Simulation summary

[r2SCAN] orthorhombic NiInO3 (space group Pnma, orthorhombic): atomic volume = 10.1 Å^3/atom
[r2SCAN] tetragonal Zr7RhInAl (space group P4/mmm, tetragonal): mass density = 6.96 g/cm3, E_compound − E_competing phases = 44 meV per atom, energy of cohesion = 5.49 eV/atom, total density of states (TDOS) at E_F = 0.75 per eV per atom
[r²SCAN+rVV10] monoclinic YAg5Te4 (space group P2/c, monoclinic): magnetization M = 0.00 μB/atom
[HSE06] monoclinic AlTiO2(AsO4) (space group C2, monoclinic): calculated band gap E_g = 4.65 eV
[HSE06 with spin-orbit coupling] orthorhombic Ca4Bi2O (space group Pnma, orthorhombic): calculated band gap E_g = 0.90 eV
[r2SCAN] monoclinic Sr2Pb3O8 (space group C2/m, monoclinic), element: O, face: (1 0 0): surface oxygen vacancy formation energy = 1.92 eV
[r2SCAN] orthorhombic Sr3Mg4Sn4 (space group Immm, orthorhombic): atomic volume = 28.4 Å^3/atom
[r2SCAN] (1 1 -2)-oriented monoclinic Th2TiO6 surface (space group C2/c, monoclinic): surface energy γ = 1.02 J/m2
[HISS] triclinic Ba19Se21 (space group P-1, triclinic): calculated E_g (HISS) = 2.39 eV
[r²SCAN+rVV10] (0 0 1)-oriented triclinic SrSb3S3Br5 surface (space group P1, triclinic) (remark: may be polar): surface energy γ = 0.29 J/m2
[r²SCAN+U ΔSCF, scaled to measurement] monoclinic GdLuSiO5 (space group P21/c, monoclinic): Ce³⁺ 4f→5d_1 excitation energy = 3.44 eV, emission energy E_em of the 5d → 4f transition of Ce³⁺ = 2.74 eV
[the study of doping limits (r²SCAN+rVV10, against HSE06's band edges)] B3 aluminum antimonide: p-type doping limit above the VBM = -0.56 eV, n-type doping limit (E_CBM − E_F) = 0.00 eV, lower of the n-type and p-type doping limits = -0.56 eV
[r2SCAN] trigonal MoOs3Al2 (space group P-3m1, trigonal): E_f = -0.34 eV/atom
[r2SCAN] RuB2 (space group C2/m): E_f = -0.28 eV/atom
[r2SCAN] hexagonal Ta3IrAl2 (space group P6/mmm, hexagonal): atomic volume = 16.4 Å^3/atom
[r2SCAN] rhombohedral Ti5N6H2 (space group R-3m, rhombohedral): magnetization M = 0.00 μB/atom
[r2SCAN] orthorhombic Ta7Sb2Se (space group Pmm2, orthorhombic): magnetization M = 0.00 μB/atom
[r2SCAN] (0001)-oriented trigonal Pd3Ag3Zn2Al4 surface (space group P-3m1, trigonal): surface energy γ = 1.25 J/m2
[r2SCAN] Cu2Al (space group Cmcm): magnetization M = 0.00 μB/atom
[r2SCAN] (0 1 0)-oriented monoclinic K4BaO(CN2)2 surface (space group C2/m, monoclinic): surface energy γ = 0.25 J/m2
[r2SCAN] monoclinic Ni2Te (space group C2/m, monoclinic): atomic volume = 17.7 Å^3/atom
[r2SCAN] tetragonal Ac2PoO2 (space group I4/mmm, tetragonal): weighted surface energy γ̄ (Wulff shape) = 0.67 J/m2, Wulff shape flatness = 1.37, elongation of the equilibrium crystal habit = 1, equilibrium morphology sphericity = 0.90, formation energy ΔE_f for a 5 nm crystallite = -3.044 eV/atom
[RPBE] monoclinic MgGeV2O8 (space group C2/m, monoclinic), compare: mixture: RPBE equilibrium volume = 12.65 Å^3/atom, RPBE formation energy = -2.106 eV/atom
[HSE06] monoclinic Ca3Pb4S7 (space group C2/m, monoclinic): calculated min. direct gap = 2.29 eV